[LAK on r2SCAN geometries] amorphous oxide with a metal composition of In:Ga:Zn = 2:1:3, In atom (bonded to 6 O; 3.95 Å from the defect) at interstitial H (charge -1; as a hydroxyl; nearest metals Zn at 2.6 Å, Zn at 2.6 Å, In at 2.6 Å, In at 2.8 Å and In at 2.8 Å) (remark: such values missed their lab check, which had only other elements; a learned potential made the glass; it may ionize in a larger cell; metals trap two of the electrons, and in HSE06 such forms are almost never as stable as charge +1; includes a lasting rearrangement of the glass): C_Q(¹¹⁵In) = 193 MHz
[r2SCAN with semicore states] amorphous In-Ga oxide (In:Ga = 2:1), In atom (bonded to 6 O at 2.12 to 2.32 Å), defect-free, quenched sample 3 (remark: such values missed their lab check, which had only other elements; a learned potential made the glass): C_Q(¹¹⁵In) = -250 MHz
[LAK on r2SCAN geometries] amorphous oxide with a metal composition of In:Ga:Zn = 1:4:1, In atom (bonded to 5 O; 3.64 Å from the defect) at an O vacancy (charge 0; the missing O was bonded to 2 Ga; nearest metals Ga at 1.7 Å, Ga at 1.7 Å, Zn at 2.7 Å, Ga at 2.9 Å and Zn at 3.1 Å) (remark: such values missed their lab check, which had only other elements; a learned potential made the glass): C_Q(¹¹⁵In) = 125 MHz
[r2SCAN] amorphous oxide with a metal composition of In:Ga:Zn = 10:1:1, In atom (bonded to 6 O; 3.37 Å from the defect) at an O vacancy holding two H (charge 0; as two H on metals; the missing O was bonded to 3 In and 1 Ga; nearest metals Ga at 1.8 Å, In at 2.3 Å, In at 2.4 Å, In at 2.5 Å and In at 3.6 Å) (remark: such values missed their lab check, which had only other elements; a learned potential made the glass; includes a lasting rearrangement of the glass): C_Q(¹¹⁵In) = -428 MHz, quadrupole asymmetry parameter η = 0.37
[LAK on r2SCAN geometries] amorphous indium-zinc oxide (2:1 In:Zn), In atom (neighbours O at 2.12, 2.20, 2.22, 2.26 and 2.44 Å; H at 1.81 Å; nearest metal Zn at 3.19 Å; 1.8 Å from the defect) at interstitial H (charge -1; as H on metal; nearest metals In at 1.8 Å, Zn at 2.2 Å, Zn at 2.5 Å, In at 2.7 Å and In at 3.0 Å) (remark: such values missed their lab check, which had only other elements; a learned potential made the glass; usually not the lowest form at this charge; includes a lasting rearrangement of the glass): C_Q(¹¹⁵In) = -307 MHz, quadrupole asymmetry parameter η = 0.60
[HSE06 on r2SCAN geometries] amorphous oxide with a metal composition of In:Ga:Zn = 2:1:2, In atom (bonded to 6 O; 3.95 Å from the defect) at two interstitial H from a split H2 (charge 0; as one H on metal and a hydroxyl; the metals nearest to either H are Zn at 1.6 Å, In at 2.7 Å, In at 2.8 Å, Zn at 2.8 Å and In at 3.1 Å) (remark: such values missed their lab check, which had only other elements; a learned potential made the glass): C_Q(¹¹⁵In) = 177 MHz
[r2SCAN] amorphous oxide with a metal composition of In:Ga:Zn = 3:2:1, In atom (bonded to 5 O; 3.83 Å from the defect) at an O vacancy holding two H (charge 0; as two H on metals; the missing O was bonded to 3 In and 1 Ga; nearest metals In at 2.1 Å, Ga at 2.2 Å, In at 2.4 Å, In at 2.4 Å and Ga at 3.7 Å) (remark: such values missed their lab check, which had only other elements; a learned potential made the glass): C_Q(¹¹⁵In) = 82 MHz, quadrupole asymmetry parameter η = 0.55
[HSE06 on r2SCAN geometries] amorphous In-Ga-Zn oxide (In:Ga:Zn = 1:2:1), In atom (bonded to 6 O; 2.94 Å from the defect) at an O vacancy (charge 0; the missing O was bonded to 1 In and 2 Ga; nearest metals Ga at 1.5 Å, Ga at 1.8 Å, In at 2.9 Å, In at 2.9 Å and Zn at 3.2 Å) (remark: such values missed their lab check, which had only other elements; a learned potential made the glass): C_Q(¹¹⁵In) = 214 MHz
[r2SCAN] amorphous InGaZnO4 of low density (5.24 g/cm³), In atom (bonded to 6 O; to 5 O without the defect; 2.60 Å from the defect) at interstitial H (charge +1; as a hydroxyl; nearest metals Ga at 2.4 Å, In at 2.6 Å, Zn at 2.7 Å, Ga at 2.9 Å and Zn at 3.4 Å) (remark: such values missed their lab check, which had only other elements; a learned potential made the glass; the sign means little, as η is near 1): C_Q(¹¹⁵In) = 244 MHz, quadrupole asymmetry parameter η = 0.98
[r2SCAN] amorphous In2O3, In atom (bonded to 6 O; 3.73 Å from the defect) at an O vacancy (charge +2; the missing O was bonded to 3 In; nearest metals In at 2.0 Å, In at 2.1 Å, In at 2.2 Å, In at 3.4 Å and In at 3.6 Å) (remark: such values missed their lab check, which had only other elements; a learned potential made the glass): C_Q(¹¹⁵In) = -225 MHz, quadrupole asymmetry parameter η = 0.81
[LAK on r2SCAN geometries] amorphous indium-gallium oxide (1:2 In:Ga), In atom (bonded to 6 O at 2.12 to 2.25 Å), pristine structure from quench run 4 (remark: such values missed their lab check, which had only other elements; a learned potential made the glass): C_Q(¹¹⁵In) = 107 MHz
[LAK on r2SCAN geometries] amorphous oxide with a metal composition of In:Ga:Zn = 1:3:2, In atom (bonded to 5 O; 3.31 Å from the defect) at an O vacancy holding one H (charge -1; as H on metal; the missing O was bonded to 2 Ga and 1 Zn; nearest metals Ga at 1.6 Å, Zn at 1.7 Å, Ga at 1.9 Å, Ga at 2.9 Å and Zn at 3.4 Å) (remark: such values missed their lab check, which had only other elements; a learned potential made the glass; it may ionize in a larger cell; metals trap two of the electrons, and in HSE06 such forms are almost never as stable as charge +1): C_Q(¹¹⁵In) = -304 MHz
[r2SCAN with semicore states] amorphous In-Ga oxide (In:Ga = 1:5), In atom (bonded to 5 O at 2.04 to 2.23 Å), defect-free, quenched sample 5 (remark: such values missed their lab check, which had only other elements; a learned potential made the glass): C_Q(¹¹⁵In) = 356 MHz
[LAK on r2SCAN geometries] amorphous oxide with a metal composition of In:Ga:Zn = 4:1:1, In atom (bonded to 5 O at 2.00 to 2.33 Å), pristine structure from quench run 6 (remark: such values missed their lab check, which had only other elements; a learned potential made the glass): C_Q(¹¹⁵In) = 266 MHz
[HSE06 on r2SCAN geometries] amorphous oxide with a metal composition of In:Ga:Zn = 2:3:1, In atom (bonded to 7 O; 2.60 Å from the defect) at interstitial H (charge -1; as a hydroxyl; nearest metals Zn at 2.2 Å, In at 2.4 Å, In at 2.6 Å, In at 2.8 Å and Ga at 3.3 Å) (remark: such values missed their lab check, which had only other elements; a learned potential made the glass; metals trap two of the electrons, and in HSE06 such forms are almost never as stable as charge +1): C_Q(¹¹⁵In) = 202 MHz
[HSE06 on r2SCAN geometries] amorphous indium-zinc oxide (5:1 In:Zn), In atom (bonded to 5 O; 3.28 Å from the defect) at interstitial H (charge -1; as H on metal; nearest metals In at 1.8 Å, In at 2.2 Å, In at 2.8 Å, In at 3.0 Å and In at 3.3 Å) (remark: such values missed their lab check, which had only other elements; a learned potential made the glass; the structure isn't a minimum in HSE06; usually not the lowest form at this charge): C_Q(¹¹⁵In) = 223 MHz
[r2SCAN with semicore states] amorphous indium-zinc oxide (1:2 In:Zn), In atom (bonded to 6 O at 2.12 to 2.22 Å), pristine structure from quench run 7 (remark: such values missed their lab check, which had only other elements; a learned potential made the glass): C_Q(¹¹⁵In) = -187 MHz
[LAK on r2SCAN geometries] amorphous In-Ga oxide (In:Ga = 1:1), In atom (bonded to 6 O; 3.70 Å from the defect) at an O vacancy with one H 2.6 Å away (charge -1; as H on metal; the missing O was bonded to 2 In and 1 Ga; the metals nearest to the vacant site are Ga at 1.6 Å, In at 1.9 Å, In at 2.0 Å, Ga at 3.6 Å and In at 3.7 Å) (remark: such values missed their lab check, which had only other elements; a learned potential made the glass; metals trap two of the electrons, and in HSE06 such forms are almost never as stable as charge +1; the sign means little, as η is near 1): C_Q(¹¹⁵In) = -154 MHz
[HSE06 on r2SCAN geometries] amorphous indium-zinc oxide (1:1 In:Zn), In atom (bonded to 6 O; 3.82 Å from the defect) at an O vacancy (charge 0; the missing O was bonded to 2 In and 2 Zn; nearest metals Zn at 1.7 Å, In at 1.8 Å, In at 2.1 Å, Zn at 2.3 Å and Zn at 3.0 Å) (remark: such values missed their lab check, which had only other elements; a learned potential made the glass): C_Q(¹¹⁵In) = 259 MHz
[LAK on r2SCAN geometries] amorphous indium-gallium oxide (3:1 In:Ga), In atom (bonded to 6 O at 2.15 to 2.26 Å), pristine structure from quench run 5 (remark: such values missed their lab check, which had only other elements; a learned potential made the glass): C_Q(¹¹⁵In) = 113 MHz
[r2SCAN] amorphous In-Ga-Zn oxide (In:Ga:Zn = 1:3:6), In atom (bonded to 5 O; 2.45 Å from the defect) at an O vacancy (charge +2; the missing O was bonded to 1 In and 3 Zn; nearest metals Zn at 2.0 Å, Zn at 2.0 Å, In at 2.4 Å, Zn at 2.5 Å and Zn at 2.9 Å) (remark: such values missed their lab check, which had only other elements; a learned potential made the glass): C_Q(¹¹⁵In) = -189 MHz, quadrupole asymmetry parameter η = 0.65